1. a-InGaZnO$_4$ model prepared by cooling at 270 K/ps, H atom (neighbours In at 1.76 Å (which has 4 O), Zn at 2.10 Å (4 O); nearest O at 2.50 and 2.60 Å) at interstitial H (charge -1; as H on metal; nearest metals In at 1.8 Å, Zn at 2.1 Å, In at 2.8 Å, Ga at 3.1 Å and Zn at 3.3 Å): DFT (r2SCAN) (remark: such values missed their lab check, which had only other elements; a learned potential made the glass; usually not the lowest form at this charge; includes a lasting rearrangement of the glass) ²H QCC (C_Q) 0.063 MHz, asymmetry η$_Q$ of the quadrupole coupling tensor 0.09